Relaxed structures from a DFT study of these cases:
- an O vacancy with added 2 H near the interface of amorphous SiO2 on β-Ga2O3(-201)
- an O vacancy near the interface of amorphous SiO2 on β-Ga2O3(-201)

They can include metastable forms and reference structures, such as a clean host or a free molecule. Learned potentials proposed many of the starting structures, and made any amorphous part.

A periodic cell (Ga60H2O155Si33, charge +2), relaxed in r2SCAN:
250
Lattice="10.5862 0 0 0.3246 10.5813 0 0 0 27.0751" pbc="T T T"
Ga 4.163 6.915 0.295
Ga 8.073 0.639 0.41
Ga 10.36 2.913 0.636
Ga 1.82 4.826 0.647
O 3.58 5.234 0.823
O 9.863 1.138 0.867
O 5.907 7.239 0.87
O 8.146 9.444 0.948
O 1.532 3.077 1.085
O 8.958 6.497 1.073
O 2.141 0.316 1.218
Ga 6.457 8.898 1.298
O 10.803 8.872 1.299
O 6.399 4.531 1.44
O 3.146 8.05 1.434
O 7.052 1.704 1.454
O 4.219 2.453 1.472
O 5.234 10.186 1.514
O 9.197 3.868 1.628
O 0.921 6.027 1.692
Ga 4.652 4.176 2.179
Ga 0.26 0.132 2.28
Ga 5.414 1.287 2.333
Ga 7.542 3.31 2.323
Ga 6.714 6.166 2.274
Ga 9.108 8.545 2.341
Ga 2.577 2.177 2.387
Ga 1.558 7.61 2.413
Ga 3.621 9.68 2.404
Ga 9.792 5.505 2.531
O 7.283 8.056 2.993
O 0.9 1.596 3.308
O 5.187 5.765 3.35
O 1.8 9.389 3.334
O 9.639 10.126 3.314
O 3.596 0.829 3.45
O 3.088 3.753 3.397
O 10.125 7.338 3.43
O 5.89 2.957 3.461
O 8.05 5.355 3.45
O 6.458 0.188 3.667
O 8.622 2.369 3.72
O 4.62 8.648 3.705
O 0.227 4.468 3.771
O 2.401 6.632 3.809
Ga 8.131 0.687 4.175
Ga 10.341 2.756 4.185
Ga 1.952 4.9 4.207
Ga 4.147 6.955 4.212
Ga 6.294 9.12 4.248
Ga 1.695 9.519 5.207
Ga 3.572 1.042 5.281
Ga 5.745 3.179 5.252
Ga 7.918 5.311 5.278
Ga 10.083 7.404 5.282
O 5.235 1.525 5.913
O 7.411 3.664 5.919
O 9.586 5.756 5.934
O 1.157 7.89 5.882
O 3.351 9.968 5.874
O 0.237 0.135 6.045
O 6.751 6.519 6.032
O 8.898 8.615 6.014
O 8.036 0.816 6.076
O 2.431 2.244 6.09
O 10.252 2.909 6.079
O 4.604 4.356 6.088
O 1.824 5.015 6.088
O 4.001 7.139 6.079
O 6.17 9.278 6.087
Ga 2.24 6.782 7.039
Ga 9.571 10.136 7.021
Ga 6.263 0.471 7.113
Ga 0.888 1.66 7.069
Ga 8.474 2.561 7.052
Ga 3.057 3.781 7.085
Ga 10.674 4.649 7.08
Ga 5.207 5.911 7.057
Ga 7.37 8.034 7.078
Ga 4.395 8.921 7.082
O 9.692 1.327 8.064
O 1.283 3.425 8.143
O 3.433 5.534 8.078
O 0.71 6.186 8.133
O 5.618 7.678 8.064
O 2.858 8.312 8.107
O 7.789 9.796 8.084
O 6.955 1.983 8.232
O 9.132 4.039 8.2
O 5.036 10.464 8.154
O 6.244 4.873 8.349
O 8.409 6.972 8.34
O 10.57 9.1 8.317
O 1.887 0.65 8.421
O 4.072 2.756 8.428
Ga 10.13 7.395 8.834
Ga 5.764 3.208 8.932
Ga 7.952 5.276 8.85
Ga 1.705 9.515 8.857
Ga 3.589 1.075 9.017
Ga 9.559 1.517 9.858
Ga 3.242 5.735 9.89
Ga 5.433 7.868 9.883
Ga 7.614 9.967 9.913
Ga 1.18 3.576 9.981
O 4.935 6.181 10.398
O 7.125 8.287 10.463
O 9.281 10.489 10.48
O 0.579 1.975 10.647
O 2.828 4.084 10.607
O 4.307 9.081 10.624
O 2.183 7 10.669
O 9.999 7.473 10.712
O 1.497 9.627 10.711
O 6.054 0.483 10.776
O 7.827 5.351 10.757
O 3.489 1.373 10.924
O 5.75 3.401 10.889
O 10.641 4.808 10.85
O 8.457 2.547 11.138
Ga 8.169 7.21 11.601
Ga 10.401 9.352 11.601
Ga 6.659 1.919 11.741
Ga 5.785 5.207 11.699
Ga 0.765 6.379 11.691
Ga 2.828 8.523 11.744
Ga 9.093 4.384 11.788
Ga 4.831 10.447 11.862
Ga 1.695 0.885 11.965
Ga 3.714 3.083 12.016
O 8.855 8.806 12.504
O 6.549 6.612 12.598
O 10.593 0.338 12.679
Ga 9.351 1.615 12.738
O 3.151 10.175 12.703
O 0.947 8.047 12.823
O 4.423 4.636 12.912
O 3.851 7.465 12.924
O 2.142 2.516 12.959
O 1.722 5.365 12.994
O 9.075 6.079 12.958
O 7.705 0.933 13.073
O 5.197 2.001 13.102
O 9.822 3.318 13.175
O 5.888 9.572 13.19
Ga 7.698 9.72 13.56
Ga 0.982 3.786 13.655
Ga 5.583 7.784 13.703
Ga 3.355 5.954 13.841
H 6.817 3.623 14.073
Si 8.557 6.774 14.42
Si 5.852 2.596 14.524
Si 0.737 8.05 14.451
O 7.462 8.031 14.511
O 9.918 7.46 14.964
O 0.9 9.546 14.997
O 1.801 6.99 15.1
O 4.764 6.946 15.202
O 0.504 4.462 15.264
O 8.025 5.536 15.297
O 6.671 1.487 15.371
O 4.762 3.207 15.54
O 9.125 10.513 15.666
O 2.973 5.057 15.767
Si 1.377 5.604 15.932
H 7.783 5.688 16.214
Si 10.669 10.199 16.229
Si 7.583 0.735 16.459
Si 3.663 3.769 16.562
O 0.545 0.938 16.727
O 2.383 2.814 16.651
Si 4.619 7.607 16.683
O 3.671 8.937 16.737
O 6.125 7.979 17.179
O 6.873 10.404 17.248
O 0.72 6.032 17.308
O 10.624 9.085 17.39
O 8.418 1.645 17.468
Si 1.729 1.669 17.574
O 3.94 6.675 17.829
O 2.98 0.707 17.878
O 4.247 4.178 18.017
O 7.792 4.011 18.154
Si 6.396 9.202 18.212
Si 3.507 9.723 18.171
O 8.843 6.266 18.623
Si 10.467 6.092 18.7
Si 8.08 2.547 18.756
Si 4.58 5.576 18.832
O 1.188 2.315 18.935
O 6.166 5.878 18.89
Si 0.583 8.925 18.921
O 4.949 9.52 18.915
O 2.161 9.282 18.971
Si 7.639 5.294 19.134
O 7.577 8.933 19.268
O 0.22 4.729 19.448
O 0.437 7.405 19.437
O 6.742 2.018 19.487
O 9.335 2.551 19.769
O 10.131 9.857 19.757
Si 0.23 3.186 19.901
O 3.983 5.694 20.323
Si 8.646 9.498 20.359
O 7.753 4.824 20.668
Si 6.638 1.405 20.997
O 7.723 0.222 21.066
O 5.151 0.805 21.178
O 0.745 3.211 21.412
O 8.874 8.349 21.455
O 3.026 10.143 21.633
O 3.078 2.201 21.837
Si 4.18 5.451 21.945
Si 3.772 0.768 22.019
O 7.098 2.57 22.02
Si 7.098 4.194 22.03
O 5.531 4.578 22.111
Si 2.027 3.289 22.395
O 2.824 4.693 22.415
O 0.69 8.665 22.568
Si 1.952 9.671 22.809
O 4.382 6.76 22.878
Si 9.652 8.508 22.867
O 8.031 4.766 23.213
O 1 0.494 23.291
O 4.16 0.596 23.587
O 9.115 9.883 23.563
O 9.21 7.179 23.675
O 1.433 2.98 23.881
O 2.894 9.118 23.994
Si 8.115 6.071 24.178
O 6.61 6.596 24.285
Si 5.119 7.201 24.289
O 5.43 8.809 24.314
Si 0.81 1.598 24.439
Si 4.253 9.875 24.512
O 9.806 1.557 24.747
Si 8.907 0.182 24.914
O 4.213 6.843 25.566
O 7.607 0.642 25.724
O 8.593 5.636 25.652
O 1.556 1.25 25.843
O 9.975 9.728 25.936
O 4.059 10.362 26.053
O 10.686 7.206 26.281
O 1.832 9.214 26.404
Si 2.257 0.041 26.664
O 0.143 4.641 26.712
Si 9.707 5.983 26.75
Si 0.346 8.729 26.71

A periodic cell (Ga60H2O155Si33, charge +2), relaxed in r2SCAN:
250
Lattice="10.5862 0 0 0.3246 10.5813 0 0 0 27.0751" pbc="T T T"
Ga 4.115 6.855 0.302
Ga 8.022 0.603 0.375
Ga 10.295 2.891 0.62
Ga 1.783 4.772 0.669
O 3.535 5.181 0.848
O 9.806 1.113 0.854
O 5.847 7.185 0.894
O 8.082 9.404 0.899
O 1.449 3.044 1.133
O 8.98 6.527 1.053
O 2.087 0.32 1.242
Ga 6.404 8.851 1.288
O 10.778 8.875 1.272
O 6.978 1.647 1.428
O 3.069 8.005 1.405
O 4.143 2.394 1.472
O 6.325 4.49 1.451
O 5.168 10.122 1.523
O 9.113 3.851 1.589
O 0.871 5.972 1.705
Ga 4.585 4.107 2.196
Ga 0.184 0.088 2.272
Ga 5.344 1.227 2.324
Ga 7.472 3.253 2.293
Ga 6.618 6.121 2.309
Ga 9.059 8.471 2.272
Ga 2.503 2.11 2.4
Ga 1.498 7.559 2.414
Ga 3.553 9.621 2.404
Ga 9.726 5.463 2.519
O 7.226 8.011 2.975
O 0.824 1.528 3.328
O 1.732 9.324 3.326
O 9.556 10.064 3.274
O 5.813 2.895 3.45
O 3.017 3.689 3.412
O 7.985 5.328 3.442
O 5.118 5.694 3.391
O 10.067 7.293 3.415
O 3.523 0.759 3.451
O 6.377 0.132 3.655
O 8.544 2.311 3.686
O 4.549 8.572 3.695
O 0.141 4.41 3.767
O 2.33 6.57 3.812
Ga 8.056 0.623 4.143
Ga 10.257 2.696 4.173
Ga 1.869 4.838 4.203
Ga 4.069 6.892 4.233
Ga 6.221 9.061 4.232
Ga 5.631 3.107 5.242
Ga 1.586 9.433 5.195
Ga 3.463 0.954 5.277
Ga 7.811 5.236 5.266
Ga 9.976 7.326 5.265
O 5.124 1.45 5.896
O 7.304 3.587 5.899
O 9.476 5.681 5.933
O 1.047 7.807 5.881
O 3.239 9.876 5.862
O 0.102 0.046 6.002
O 7.922 0.73 6.046
O 6.639 6.427 6.047
O 8.776 8.521 5.999
O 2.315 2.16 6.07
O 10.136 2.818 6.067
O 4.486 4.279 6.083
O 1.711 4.938 6.087
O 3.892 7.06 6.096
O 6.057 9.19 6.07
Ga 0.759 1.565 7.029
Ga 8.351 2.462 7.033
Ga 2.118 6.695 7.047
Ga 9.447 10.047 6.99
Ga 6.138 0.387 7.093
Ga 2.943 3.689 7.078
Ga 10.564 4.56 7.072
Ga 5.084 5.826 7.069
Ga 7.244 7.953 7.069
Ga 4.274 8.83 7.082
O 9.54 1.204 8.057
O 1.169 3.324 8.123
O 3.299 5.442 8.091
O 0.58 6.101 8.14
O 5.498 7.597 8.089
O 2.732 8.217 8.116
O 7.656 9.697 8.067
O 4.902 10.376 8.117
O 6.832 1.901 8.194
O 9.018 3.939 8.169
O 1.729 0.538 8.338
O 6.112 4.785 8.342
O 10.432 9.011 8.297
O 3.956 2.659 8.408
O 8.274 6.894 8.359
Ga 7.829 5.173 8.771
Ga 10 7.316 8.826
Ga 1.567 9.423 8.837
Ga 5.645 3.111 8.933
Ga 3.423 0.972 8.954
Ga 9.382 1.298 9.858
Ga 3.074 5.617 9.906
Ga 5.262 7.777 9.912
Ga 7.421 9.845 9.884
Ga 1.078 3.416 9.961
O 4.768 6.08 10.423
O 6.979 8.167 10.522
O 9.091 10.284 10.526
O 0.365 1.861 10.616
O 2.697 3.954 10.63
O 4.153 8.995 10.645
O 5.91 0.388 10.691
O 7.792 5.183 10.699
O 2.005 6.871 10.713
O 9.819 7.414 10.726
O 1.319 9.528 10.684
O 3.111 1.213 10.779
O 5.712 3.364 10.848
O 10.522 4.679 10.799
O 8.293 2.315 11.151
Ga 7.971 6.916 11.46
Ga 8.989 4.051 11.583
Ga 10.26 9.221 11.609
Ga 5.532 5.054 11.745
Ga 0.546 6.266 11.712
Ga 2.698 8.415 11.74
Ga 6.367 1.814 11.781
Ga 1.472 0.74 11.89
Ga 4.599 10.503 11.895
Ga 3.485 2.863 12.071
O 6.405 6.434 12.601
O 10.369 0.224 12.671
O 4.766 1.644 12.722
O 2.928 10.056 12.69
Ga 9.119 1.482 12.838
O 0.843 7.985 12.836
O 8.765 8.716 12.769
O 1.862 2.376 12.935
O 4.195 4.459 12.926
O 9.032 6.207 12.948
O 3.688 7.29 12.949
O 1.456 5.235 13.011
O 5.652 9.404 13.088
O 7.432 0.894 13.205
O 9.6 3.236 13.188
Ga 7.349 9.735 13.555
Ga 0.773 3.646 13.707
H 6.716 3.598 13.67
Ga 3.111 5.766 13.74
Ga 5.42 7.648 13.689
Si 8.708 7.46 13.955
Si 0.796 8.078 14.48
O 7.321 8.056 14.56
O 9.896 7.665 15.005
O 1.146 9.551 14.974
O 1.711 6.885 15.086
Si 6.824 3.637 15.155
O 4.779 7.161 15.327
O 0.578 4.291 15.397
O 7.75 4.933 15.461
O 7.506 2.253 15.634
O 9.181 0.191 15.677
O 3.043 5.093 15.738
O 5.335 3.769 15.77
Si 1.416 5.515 15.984
Si 0.447 10.371 16.185
H 8.23 4.877 16.299
Si 8.029 1.012 16.518
O 0.946 1.128 16.523
O 2.984 2.723 16.49
Si 3.971 3.975 16.576
Si 4.778 7.884 16.752
O 3.863 9.247 16.847
O 6.775 0.1 16.951
O 6.302 8.253 17.204
O 0.811 5.957 17.378
O 0.445 9.342 17.418
Si 2.005 1.907 17.477
O 8.819 1.535 17.81
O 4.118 6.958 17.92
O 4.216 4.42 18.108
Si 6.667 9.559 18.078
O 8.096 4.038 18.166
O 3.006 0.93 18.252
Si 3.746 9.966 18.319
O 1.254 2.856 18.537
O 8.984 6.373 18.651
O 6.328 5.909 18.765
Si 10.604 6.227 18.779
Si 8.37 2.618 18.912
Si 4.718 5.793 18.861
O 5.282 9.919 18.889
Si 0.901 9.099 18.962
Si 7.792 5.36 19.096
O 2.495 9.311 19.137
O 7.922 9.343 19.073
O 0.607 7.578 19.382
O 6.957 2.178 19.569
O 0.351 4.999 19.74
O 10.469 10.05 19.802
O 9.603 2.728 19.936
Si 0.486 3.4 19.863
Si 8.936 9.726 20.291
O 4.203 5.922 20.378
O 7.827 4.894 20.631
O 8.018 0.41 21.073
Si 6.852 1.515 21.063
O 1.217 3.127 21.242
O 5.405 0.841 21.271
O 9.064 8.514 21.35
O 3.237 10.281 21.715
Si 7.231 4.31 22.035
Si 4.336 5.598 21.983
Si 4.047 0.826 22.149
O 3.461 2.313 22.097
O 7.246 2.69 22.099
O 5.674 4.711 22.165
Si 2.286 3.357 22.424
O 2.983 4.812 22.418
O 0.846 8.783 22.561
Si 9.791 8.64 22.8
Si 2.118 9.776 22.839
O 4.497 6.899 22.928
O 8.212 4.909 23.158
O 1.153 0.587 23.33
O 9.245 10.008 23.502
O 9.294 7.33 23.614
O 4.455 0.565 23.692
O 1.503 3.09 23.837
O 3.037 9.191 24.03
Si 8.235 6.199 24.138
O 6.707 6.642 24.281
Si 0.903 1.71 24.441
Si 5.208 7.215 24.381
O 5.525 8.802 24.609
Si 4.377 9.911 24.635
O 9.902 1.617 24.766
Si 8.982 0.248 24.892
O 8.695 5.744 25.606
O 4.26 6.727 25.582
O 7.662 0.711 25.67
O 1.628 1.388 25.868
O 9.949 9.713 25.906
O 4.08 10.459 26.133
O 10.796 7.217 26.296
O 1.821 9.327 26.361
Si 2.258 0.134 26.682
O 10.725 4.628 26.707
Si 9.773 6.021 26.747
Si 0.369 8.764 26.687

A periodic cell (Ga60H2O155Si33), relaxed in r2SCAN:
250
Lattice="10.5862 0 0 0.3246 10.5813 0 0 0 27.0751" pbc="T T T"
Ga 7.985 0.584 0.348
Ga 4.087 6.81 0.373
Ga 10.265 2.893 0.608
Ga 1.766 4.752 0.685
O 9.764 1.118 0.813
O 3.504 5.146 0.915
O 5.823 7.167 0.903
O 8.046 9.385 0.852
O 8.987 6.585 1.055
O 2.037 0.363 1.211
O 1.405 3.042 1.159
O 10.77 8.909 1.227
Ga 6.372 8.84 1.282
O 6.924 1.641 1.36
O 4.097 2.371 1.45
O 6.294 4.475 1.431
O 3.005 8.003 1.361
O 5.11 10.104 1.442
O 9.061 3.883 1.511
O 0.809 5.998 1.618
Ga 4.567 4.064 2.215
Ga 9.036 8.434 2.217
Ga 0.142 0.081 2.253
Ga 5.305 1.198 2.285
Ga 7.445 3.23 2.251
Ga 6.591 6.098 2.312
Ga 2.468 2.082 2.407
Ga 1.447 7.547 2.418
Ga 3.516 9.604 2.379
Ga 9.692 5.456 2.518
O 7.214 7.989 2.943
O 9.515 10.04 3.212
O 0.786 1.501 3.312
O 1.707 9.306 3.299
O 3.489 0.718 3.425
O 5.784 2.856 3.407
O 2.998 3.637 3.422
O 7.968 5.313 3.417
O 5.092 5.661 3.374
O 10.072 7.287 3.382
O 6.357 0.084 3.569
O 8.533 2.267 3.589
O 4.544 8.525 3.618
O 0.137 4.362 3.683
O 2.318 6.503 3.732
Ga 8.025 0.594 4.109
Ga 10.221 2.668 4.168
Ga 1.846 4.792 4.203
Ga 4.039 6.865 4.208
Ga 6.204 9.027 4.21
Ga 5.587 3.069 5.21
Ga 9.934 7.316 5.246
Ga 1.54 9.414 5.185
Ga 3.406 0.917 5.268
Ga 7.78 5.214 5.257
O 5.087 1.396 5.82
O 7.277 3.541 5.804
O 9.472 5.642 5.849
O 1.034 7.754 5.806
O 3.214 9.818 5.814
O 0.05 0.029 5.949
O 6.583 6.424 5.945
O 8.715 8.522 5.897
O 7.89 0.705 5.981
O 2.232 2.12 6.022
O 10.078 2.796 6.031
O 4.421 4.244 6.005
O 3.839 7.024 6.047
O 6.009 9.162 6.027
O 1.653 4.899 6.059
Ga 0.686 1.54 7.044
Ga 8.303 2.444 7.016
Ga 2.873 3.644 7.034
Ga 5.051 5.79 7.002
Ga 2.067 6.656 7.022
Ga 7.202 7.932 7.028
Ga 9.393 10.025 6.963
Ga 6.096 0.343 7.056
Ga 10.496 4.533 7.082
Ga 4.232 8.785 7.078
O 9.504 1.177 8.025
O 3.266 5.39 8.015
O 5.446 7.536 8.031
O 7.623 9.668 8.009
O 6.772 1.857 8.075
O 1.067 3.29 8.123
O 8.922 3.956 8.09
O 0.552 6.066 8.129
O 2.697 8.149 8.091
O 4.858 10.342 8.064
O 6.08 4.729 8.213
O 8.274 6.852 8.185
O 10.436 8.919 8.152
O 1.703 0.452 8.271
O 3.887 2.6 8.286
Ga 5.587 3.055 8.81
Ga 7.76 5.193 8.791
Ga 9.941 7.281 8.806
Ga 1.52 9.357 8.808
Ga 3.376 0.931 8.916
Ga 3.104 5.448 9.822
Ga 9.418 1.173 9.873
Ga 5.233 7.657 9.892
Ga 7.454 9.763 9.88
Ga 0.86 3.402 10.012
O 9.212 10.066 10.3
O 4.761 5.956 10.415
O 6.95 8.074 10.357
O 0.469 1.683 10.514
O 2.566 3.853 10.554
O 7.601 5.363 10.617
O 4.152 8.906 10.629
O 1.309 9.27 10.636
O 3.192 1.127 10.732
O 5.583 3.18 10.654
O 9.816 7.272 10.672
O 6 0.286 10.768
O 10.203 4.474 10.911
O 2.091 6.534 10.972
O 8.359 2.049 11.16
Ga 5.851 4.881 11.624
Ga 7.895 7.031 11.599
Ga 10.221 9.095 11.619
Ga 0.292 6.075 11.709
Ga 2.67 8.42 11.725
Ga 6.469 1.807 11.798
Ga 1.487 0.737 11.905
Ga 3.596 2.741 11.89
Ga 4.688 10.427 11.9
Ga 8.514 3.969 11.972
O 8.594 8.63 12.456
O 10.39 0.109 12.595
O 6.312 6.437 12.624
O 2.942 10.045 12.648
O 4.839 1.58 12.703
O 4.231 4.39 12.653
Ga 2.961 5.685 12.664
Ga 9.121 1.34 12.929
O 1.973 2.317 12.871
O 0.705 7.856 12.853
O 1.263 5.127 13.006
O 8.935 6.018 13.021
O 3.571 7.333 13.003
O 5.643 9.313 13.161
O 7.47 0.735 13.401
O 9.69 3.001 13.408
Ga 7.41 9.522 13.517
Ga 5.293 7.569 13.727
Ga 0.848 3.478 13.759
H 6.536 4.043 13.994
Si 8.497 6.764 14.414
Si 0.67 7.907 14.496
O 7.34 7.867 14.567
O 0.968 9.424 14.965
O 1.677 6.827 15.13
O 9.807 7.407 15.082
Si 6.843 3.98 15.399
O 4.83 7.186 15.441
O 0.958 4.126 15.457
O 8.011 5.359 15.506
O 9.319 0.468 15.679
O 7.612 2.621 15.791
Si 1.502 5.506 16.07
Si 0.569 10.5 16.096
O 1.232 1.21 16.247
O 5.562 4.289 16.305
H 8.578 5.308 16.301
Si 8.152 1.259 16.512
O 3.38 2.814 16.648
O 3.03 5.319 16.552
Si 4.861 7.964 16.81
O 6.911 0.314 16.944
O 3.905 9.305 16.892
Si 4.091 4.213 17.009
O 0.446 5.909 17.245
O 6.395 8.434 17.175
Si 2.155 2.008 17.34
O 0.598 9.668 17.468
O 8.942 1.732 17.832
Si 6.763 9.746 18.028
O 4.315 7.113 18.098
O 2.957 0.98 18.266
O 8.154 4.225 18.273
Si 3.812 10.057 18.338
O 1.295 2.945 18.352
O 4.387 4.51 18.585
Si 10.667 6.295 18.762
O 5.378 10.111 18.845
O 9.061 6.508 18.939
Si 8.495 2.78 18.959
Si 1.024 9.225 18.962
O 8.011 9.485 19.034
Si 4.831 5.99 19.118
O 6.444 6.138 19.076
O 0.765 7.661 19.209
O 2.616 9.38 19.227
Si 7.874 5.484 19.301
O 7.1 2.292 19.625
O 0.589 5.099 19.715
Si 0.679 3.487 19.756
O 9.766 2.885 19.947
O 10.557 10.083 19.874
Si 9.001 9.785 20.287
O 4.251 6.22 20.598
O 7.924 4.886 20.79
O 8.046 0.442 21.103
Si 6.904 1.574 21.075
O 1.535 3.111 21.053
O 5.409 0.977 21.207
O 9.102 8.537 21.317
O 3.263 10.359 21.747
Si 4.365 5.686 22.126
Si 4.137 0.828 22.198
O 7.245 2.697 22.188
Si 7.245 4.317 22.152
O 5.698 4.77 22.24
O 3.532 2.294 22.44
Si 2.343 3.37 22.427
O 3.03 4.83 22.484
O 0.879 8.811 22.57
Si 9.818 8.64 22.774
Si 2.149 9.813 22.854
O 4.514 6.943 23.12
O 8.188 4.889 23.315
O 1.163 0.597 23.381
O 9.22 9.981 23.476
O 4.732 0.335 23.616
O 9.339 7.312 23.573
O 1.345 3.145 23.714
O 3.086 9.215 24.023
Si 8.269 6.242 24.198
O 6.766 6.769 24.339
Si 0.806 1.776 24.399
Si 5.227 7.186 24.574
O 9.802 1.633 24.664
Si 4.398 9.924 24.694
Si 8.937 0.239 24.855
O 5.419 8.745 25.032
O 7.614 0.676 25.636
O 8.735 5.827 25.663
O 4.291 6.507 25.677
O 1.474 1.533 25.875
O 9.941 9.727 25.866
O 3.67 0.158 26.033
O 0.267 7.257 26.278
O 1.815 9.439 26.299
Si 2.185 0.279 26.649
O 0.159 4.637 26.673
Si 0.391 8.812 26.656
Si 9.845 6.064 26.788
